Computed values

[HSE06] W2O2I5Br3 (P1) (remark: doubtful: it includes the strain energy of another functional's geometry): formation energy referenced to the I4 phases of WOBr4 and WOI4 = 4.181 meV/atom